r2SCAN meta-GGA gives an Au3RhHf2(110) slab (P4mm) (9.8 Å thick film) a DOS within ~0.2 eV of EF of 0.433 states/eV per atom.
r2SCAN meta-GGA predicts that a (001) film of PtCu2 (about 11 Å thick, with Ag for the outermost Cu) (remark: doubtful) has a DOS within ~0.2 eV of EF of 0.451 states/eV per atom.
HSE06 hybrid DFT gives a (001) film of Zn4Au2Zr3 (t_film ≈ 14 Å, surface ∥ parent {10-11}_hex, Hg replacing the outermost Zn) a DOS within ~0.2 eV of EF of 0.468 states/eV per atom.
WC gives a Pd2Pt8Rh(100) slab (C2/m) (13.6 Å thick film) a DOS within ~0.2 eV of EF of 1.856 states/eV per atom.
r2SCAN meta-GGA gives a (110) film of Al5NiCo2Ir2 (thickness ≈ 8 Å, indexed as {101} in the underlying tetragonal cell, Ag substituted for the outermost Al) a DOS within ~0.2 eV of EF of 0.407 states/eV per atom, an electron spin polarization in an energy window around EF of -5.23 % and a max. atomic spin moment ms of 1.612 μ_B.
HISS predicts that an AlPd7Ge2(100) slab (I4/mmm) (8.0 Å thick film) has a DOS within ~0.2 eV of EF of 0.251 states/eV per atom.
r2SCAN+rVV10 gives a Co3Ir4Ru(110) slab (P4/mmm) (9.3 Å thick film) (remark: doubtful) a DOS within ~0.2 eV of EF of 0.970 states/eV per atom, an electron spin polarization in an energy window around EF of -23.74 % and a max. atomic spin moment ms of 2.204 μ_B.
r2SCAN+D3(BJ)-ATM+SOC gives an AuPd4W(110) slab (Pmmm) (6.8 Å thick film) a DOS within ~0.2 eV of EF of 0.587 states/eV per atom.
DFT-LDA gives FeRu2Ta (Fm-3m) a DOS within ~0.2 eV of EF of 0.711 states/eV per atom, an avg. Fermi velocity vF of 3.143 10⁵ m/s, an electron spin polarization in an energy window around EF of -16.67 % and a max. atomic spin moment ms of 3.066 μ_B.
DFT (PBEsol) gives a ZnRhScMg(110) slab (F-43m) (9.0 Å thick film) a DOS within ~0.2 eV of EF of 0.713 states/eV per atom.
r2SCAN meta-GGA predicts that a (110) film of CuAg2Mg (t ≈ 11 Å, outermost Ag atoms replaced with Au) has a DOS within ~0.2 eV of EF of 0.288 states/eV per atom.
TASK predicts that a Hg2U(11-20) slab (P6/mmm) (12.7 Å thick film) has a DOS within ~0.2 eV of EF of 0.798 states/eV per atom, an electron spin polarization in an energy window around EF of 45.25 % and a max. atomic spin moment ms of 3.547 μ_B.
DFT-LDA gives PuAl4 (Imma) (remark: not the ground state) a DOS within ~0.2 eV of EF of 1.593 states/eV per atom, an electron spin polarization in an energy window around EF of 74.76 % and a max. atomic spin moment ms of 4.787 μ_B.
vdW-DF predicts that a (001) film of NiCo (t_film ≈ 8 Å, surface ∥ parent {10-11}_hex, Fe replacing the outermost Co) has a DOS within ~0.2 eV of EF of 1.228 states/eV per atom, an electron spin polarization in an energy window around EF of -74.42 % and a max. atomic spin moment ms of 2.819 μ_B.
r2SCAN+SOC gives an InZnY2(110) slab (P4/mmm) (12.7 Å thick film) a DOS within ~0.2 eV of EF of 0.900 states/eV per atom.
vdW-DF3-opt1 gives a TaGe2(11-20) slab (P6222) (9.1 Å thick film) (remark: doubtful) a DOS within ~0.2 eV of EF of 0.362 states/eV per atom.